DFT results

* NiV3Hf2 [R-3m]: vdW-DF2 volume 16.5 Å³/atom
* AgHfSb [P4/nmm]: PET-OMat-S (machine-learned potential) (remark: doubtful: it relaxed to a cell whose proportions differ from the given one's by over 8%) lowest optical phonon at the zone centre (negative if imaginary) 60.82 cm⁻¹
* VZn2AcN4 [I-42m]: GGA-PBEsol static permittivity 22.8
* CaSnSSe [Pmm2]: LDA volume 23.8 Å³/atom
* GdTaO4 [P2/c], +4.5% shear strain between [010] and [100]: OFR2 largest spin moment on one atom 6.648 μB
* Fe4PdCr [F-43m]: GGA-PBEsol (remark: doubtful) density of states within about 0.4 eV of the Fermi level 0.860 states/eV per atom, spin polarisation near the Fermi level -13.92 %, shear modulus (Hill average) 114.1 GPa, Young's modulus (Hill average) 283.6 GPa, elastic constant C11 311.5 GPa, elastic constant C12 119.5 GPa
* SnAuAgLi2S4 [I222]: LDA energy of formation -0.50 eV/atom
* Ba3GeO [Pm-3m]: GGA-PBEsol volume 29.8 Å³/atom
* H-phase AlTi2N, (0001) in-plane biaxial strain of +0.5%: CHGNet 0.3.0 (machine-learned potential) energy relative to the unstrained cell 0.390 meV/atom, mean in-plane stress, positive in tension 0.827 GPa
* Sn2SSe3 [C2]: GGA-PBEsol computed band gap 1.12 eV
* Pt3CoSi8 [Pm-3m]: MS-B86bl volume 15.1 Å³/atom
* ScInN2 [R-3m]: PET-OMAD-S (machine-learned potential) shear modulus (Hill average) 102.8 GPa, Young's modulus (Hill average) 258.7 GPa, elastic constant C11 353.4 GPa, elastic constant C12 110.0 GPa, elastic constant C13 87.66 GPa, elastic constant C33 328.9 GPa
* rhombohedral Sb [R-3m], -1.5% biaxial strain in the (10-10) plane: r²SCAN density of states within about 0.2 eV of the Fermi level 0.056 states/eV per atom, energy relative to the unstrained cell 2.313 meV/atom, mean in-plane stress, positive in tension -0.753 GPa
* In4NAs2P [R3m]: r²SCAN lattice constant a 4.090 Å, lattice constant c 40.38 Å, density 5.570 g/cm³, mean distance to the nearest neighbour 2.438 Å
* rocksalt tin monotelluride [Fm-3m], (111) in-plane biaxial strain of -1%: PBEsol+SOC lowest optical phonon at the zone centre (negative if imaginary) 18.69 cm⁻¹
* In2PtAg [P4/mmm]: optB88-vdW energy of formation -0.15 eV/atom